DFT results

formula; space group; method; result
RbNiU2S4; Cmcm; r²SCAN; "field gradient Vzz (Rb) -2.91 ×10²¹ V/m²; field gradient's asymmetry (Rb) 0.36; quadrupole coupling size (Rb) 9.39 MHz; highest NQR line (Rb) 4.79 MHz; field gradient Vzz (Ni) 4.97 ×10²¹ V/m²; field gradient's asymmetry (Ni) 0.02"
Ni4Rh5; I4/mmm, No. 139; r²SCAN; "field gradient Vzz (Ni) -0.78 ×10²¹ V/m²; field gradient's asymmetry (Ni) 0.87; quadrupole coupling size (Ni) 3.05 MHz; highest NQR line (Ni) 1.71 MHz"